DFT results

Calculations on Ba3MgPa2O9 in P-3m1 with r²SCAN yield a mean Bader charge (Ba) of 1.59 e, a mean Bader charge (Mg) of 1.76 e, a mean Bader charge (Pa) of 2.86 e and a mean Bader charge (O) of -1.36 e.

With r²SCAN, we obtain for CuKC2 in P4_2/mmc, No. 131 a mean Bader charge (K) of 0.85 e, a mean Bader charge (Cu) of 0.41 e and a mean Bader charge (C) of -0.63 e.

With r²SCAN, we obtain for Zn2Cu3Ta in P4/mmm, No. 123 a mean Bader charge (Ta) of 0.79 e, a mean Bader charge (Cu) of -0.37 e and a mean Bader charge (Zn) of 0.15 e.

Calculations on FeW3P6O24 in P1, No. 1 with r2SCAN+U yield a mean Bader charge (Fe) of 2.12 e, a mean Bader charge (W) of 3.06 e, a mean Bader charge (P) of 3.92 e and a mean Bader charge (O) of -1.45 e.

With r²SCAN, we obtain for OsBa2LiO6 in Fm-3m, No. 225 a mean Bader charge (Li) of 0.92 e, a mean Bader charge (Ba) of 1.62 e, a mean Bader charge (Os) of 2.70 e and a mean Bader charge (O) of -1.14 e.

With r²SCAN, we obtain for MgHfPd2Cu2Al2 in P-4m2 a mean Bader charge (Mg) of 1.61 e, a mean Bader charge (Hf) of 1.64 e, a mean Bader charge (Pd) of -1.89 e, a mean Bader charge (Cu) of -0.86 e and a mean Bader charge (Al) of 1.12 e.

Calculations on ZrTaMnFe in F-43m with r²SCAN yield a mean Bader charge (Zr) of 1.36 e, a mean Bader charge (Ta) of 0.56 e, a mean Bader charge (Mn) of -0.86 e and a mean Bader charge (Fe) of -1.06 e.

With r2SCAN+U, we obtain for tetrahedral lithium iron dioxide a mean Bader charge (Li) of 0.90 e, a mean Bader charge (Fe) of 1.79 e and a mean Bader charge (O) of -1.34 e.

Calculations on cerium(III) thioborate in Pna2_1, No. 33 with r²SCAN yield a mean Bader charge (Ce) of 1.95 e, a mean Bader charge (B) of 1.77 e and a mean Bader charge (S) of -1.24 e.

Calculations on SrCu2Sb2 in C2/m with r²SCAN yield a mean Bader charge (Sr) of 1.43 e, a mean Bader charge (Cu) of -0.12 e and a mean Bader charge (Sb) of -0.59 e.

With r²SCAN, we obtain for strontium yttrium tantalate in C2/m, No. 12 a mean Bader charge (Sr) of 1.62 e, a mean Bader charge (Y) of 2.21 e, a mean Bader charge (Ta) of 3.01 e and a mean Bader charge (O) of -1.41 e.

With r²SCAN, we obtain for Ir3Ag2O8 in C2/m, No. 12 a mean Bader charge (Ag) of 0.82 e, a mean Bader charge (Ir) of 1.87 e and a mean Bader charge (O) of -0.91 e.

With r²SCAN, we obtain for Au5Ag2Mg2 in P-1, No. 2 a mean Bader charge (Mg) of 1.62 e, a mean Bader charge (Ag) of -0.08 e and a mean Bader charge (Au) of -0.62 e.

Calculations on dipotassium ditungstate in P2_1/c, No. 14 with r²SCAN yield a mean Bader charge (K) of 0.89 e, a mean Bader charge (W) of 3.10 e and a mean Bader charge (O) of -1.14 e.

With r²SCAN, we obtain for Na2PtB2O6 in R-3, No. 148 a mean Bader charge (Na) of 0.88 e, a mean Bader charge (Pt) of 1.71 e, a mean Bader charge (B) of 2.41 e and a mean Bader charge (O) of -1.38 e.

Calculations on Zn9Mg4Ba in I4/mcm, No. 140 with r²SCAN yield a mean Bader charge (Ba) of 1.17 e, a mean Bader charge (Mg) of 1.51 e and a mean Bader charge (Zn) of -0.80 e.